formula	theory	remark	0 K thermochemical threshold energy [eV]
gas-phase dissociative electron attachment e⁻ + Y(NEtMe)2(OH) → Y(NEtMe)2⁻ + OH	B2GP-PLYP-D3(BJ)//ωB97X-D3(BJ)	not checked against measurements	4.74